At the DFT-PBEsol level, V6RhPd (space group Pm-3) shows an isotropic Poisson ratio (VRH) of 0.307, a vL (polycrystal) of 6.682 km/s, an aggregate shear-wave velocity VS of 3.526 km/s and a Debye temperature derived from elastic moduli of 495.9 K.
At the HISS level, ScRu2 (space group Fd-3m, #227) shows an isotropic Poisson ratio (VRH) of 0.396, a vL (polycrystal) of 5.708 km/s, an aggregate shear-wave velocity VS of 2.372 km/s and a Debye temperature derived from elastic moduli of 318.0 K.